Calculated properties

| Crystal | Case | Theory | Remark | Result |
|---|---|---|---|---|
| titanium on Mo sites in the tetragonal MoSi₂(110) / Ta-terminated WC-type TaN(0001) coincidence interface | one solute atom per 0.71 nm², matched at 4:9 surface cells, rotated by 0.1°, TaN strained by 2.8% and 2.5% | r²SCAN | not checked against measurements; an idealized interface, with no sites tried inside the TaN; the host has moments that may be an artifact; the conductor would break within itself first | free-surface segregation energy from a substitutional site in bulk MoSi2 (negative if bound) (solute on the MoSi2 fracture surface) -0.92 eV |
| gas-phase reaction Hf(CH3O)(MeCp)2(CH3) + cyclo[OSiH2OSiH2OSiH2] → Hf(OSiH2OSiH2OSiH2OCH3)(MeCp)2(CH3) | second reactant: a molecular model of a siloxane ring of three Si; surface modeled: silica | transition-state theory with Eckart tunneling on ωB97M-V//ωB97X-D3(BJ) | not checked against measurements; overstated, as the saddle lies below the reactants | log10 of the rate constant in cm³ molecule⁻¹ s⁻¹ (100 °C, high-pressure limit) -17.9; log10 of the rate constant in cm³ molecule⁻¹ s⁻¹ (200 °C, high-pressure limit) -17.8; log10 of the rate constant in cm³ molecule⁻¹ s⁻¹ (300 °C, high-pressure limit) -17.7; log10 of the rate constant in cm³ molecule⁻¹ s⁻¹ (400 °C, high-pressure limit) -17.6 |
| amorphous indium-gallium oxide (3:1 In:Ga) | O atom (neighbours Ga at 1.83 Å (which has 5 O), Ga at 1.99 Å (6 O), In at 2.14 Å (5 O), In at 2.36 Å (5 O); 2.85 Å from the defect) at an O vacancy (charge 0; the missing O was bonded to 4 In; nearest metals In at 1.7 Å, In at 2.3 Å, In at 2.6 Å, In at 2.7 Å and Ga at 2.9 Å), 1 eV broadening, energy scale calibrated to ZnO's measured peak | r²SCAN with a full core hole | such values missed their lab check; a learned potential made the glass; it may ionize in a larger cell | onset of the O K-edge absorption (where the cross-section reaches 0.25 Mb) 532.19 eV; centroid of the O K-edge absorption (over 528 to 548 eV) 538.74 eV; peak energy of the O K-edge absorption (1st of 3 peaks) 534.8 eV; peak energy of the O K-edge absorption (2nd of 3 peaks) 537.3 eV; peak energy of the O K-edge absorption (3rd of 3 peaks) 541.4 eV |
| a shorted capacitor of wurtzite Ga0.67Sc0.33N (0001) between Zr(0001) electrodes | 8 cation planes thick, ordered alloy with zigzag chains of the rarer cation, hcp Zr strained to fit the film, single domain | r²SCAN+rVV10 | not checked against measurements | lower principal strain of the electrode to fit the film (positive if tensile) 2.1 %; higher principal strain of the electrode to fit the film (positive if tensile) 2.2 % |